Computed values

Task: estimate the scalar-relativistic Hartree-Fock result for the C + Ca system (two neutral atoms in free space) (lowest state identified, atoms colliding head-on, vs. initial relative kinetic energy) (remark: not checked against measurements).
Answer: r_min at 1000 eV 0.3217 Å and r_min at 3000 eV 0.1925 Å